First-principles data

Within r2SCAN+rVV10, RbHgPdBr5 (C2/c) is found to have a V/N of 32.5 Å³/atom. Within r2SCAN+U, CuO₆PdPt₂ (Cmmm) is found to have a maximum spin moment within an atomic sphere of 0.69 Bohr magnetons. I₄PuSc (P2/m) was studied in r2SCAN+rVV10, where its V/N equals 36.8 Å³/atom. Within r2SCAN shifted to the HSE06 gap, AgNaSe₃Zr (P2₁/m) is found to have a principal refractive index at 589 nm (axis inclined 37° to c) of 3.12, a RI at 589 nm (vibration direction 52° from a) of 3.38 and a n (E ∥ b, λ = 589 nm) of 3.74.